Calculated properties

Formula; System; Functional; Remark; Result
melt-quenched amorphous InGaZnO₄ (quench rate 270 K/ps); H on metal at an O vacancy holding one H (charge +1); HSE06 on r²SCAN geometries; "such values missed their lab check, which had only other elements; a learned potential made the glass; some sites include a lasting rearrangement of the glass"; "size of the quadrupole coupling C_Q of ²H (mean over the 5 sites where it's bonded to 1 In and 1 Ga) 0.064 MHz; size of the quadrupole coupling C_Q of ²H (mean over the 3 sites where it's bonded to 1 In and 1 Zn) 0.065 MHz"
amorphous indium gallium zinc oxide with an atomic ratio of In:Ga:Zn = 1:2:1; H on metal at interstitial H (charge -1); DFT (r2SCAN); "such values missed their lab check, which had only other elements; a learned potential made the glass; most sites include a lasting rearrangement of the glass; most sites probably have a lower form"; "mean magnitude of the ²H quadrupolar coupling constant C_Q over 15 sites 0.059 MHz; lower end of the range of ²H C_Q magnitudes at 15 sites 0.031 MHz; unsigned quadrupolar coupling C_Q of the ²H nucleus, greatest value among 15 sites 0.080 MHz; ²H NQCC (C_Q) magnitude scatter (1σ, N = 15 sites) 0.014 MHz; size of the quadrupole coupling C_Q of ²H (mean over the 6 sites where it's bonded to 1 Ga and 1 Zn) 0.062 MHz; size of the quadrupole coupling C_Q of ²H (mean over the 4 sites where it's bonded to 1 In and 1 Zn) 0.053 MHz"